{"compound": "Si-site vacancy with H added, near the interface of SiO₂ on the polar faces of 4H-SiC", "system": "0.7 Å into the 4H-SiC from interface 1, the Si face, (0001), of 4H-SiC against SiO2", "method": "r²SCAN", "remark": "one site in one model; a metastable level in HSE06; includes a wider rearrangement of the stack; a broken-symmetry spin state; the same calculation in HSE06 missed its lab check", "ε(+1/0) − E_VBM, 4H-SiC [eV]": 0.29}